Computed values

tetragonal Pd8Te (space group No. 139), uniaxial strain ε = +1% along [001] | PBEsol | density of states within about 0.2 eV of the Fermi energy 1.034 states/eV per atom | E_strained − E_unstrained 0.332 meV per atom | stress along the uniaxial loading direction (positive for tension) 0.748 GPa
MoNi2P2 (space group P-3m1) | PBEsol | average volume per atom 12.8 Å³ per atom